Task: estimate the r2SCAN meta-GGA result for C54 TiSi2(001) under a thin melt-quenched Si3N4 layer (layer of 49 atoms per nm², mean of 2 samples, 157 Å² surface cell, with a the shortest axis and c the longest) (remark: a learned potential made the layer; the bare face reconstructs in this cell).
Answer: avg. Si-N bond length, deposit–substrate 1.82 angstrom, average length of the Si–Si bonds joining the added atoms to the substrate 2.44 angstrom, avg. Ti-N bond length, deposit–substrate 2.21 angstrom and avg. Ti-Si bond length, deposit–substrate 2.86 angstrom